First-principles data

| Formula | Theory | Remark | Splitting ΔE to the next level [meV] |
|---|---|---|---|
| GaAs:Si ([Si] = 4×10¹⁴ cm⁻³, ε = +0.15%) | VASP (r²SCAN) | the next with an even envelope | 6.14 |
| +0.6%-strained GaAs with mercury doping of 1×10¹³ cm⁻³ | VASP (r²SCAN) | the next with an even envelope | 24.7 |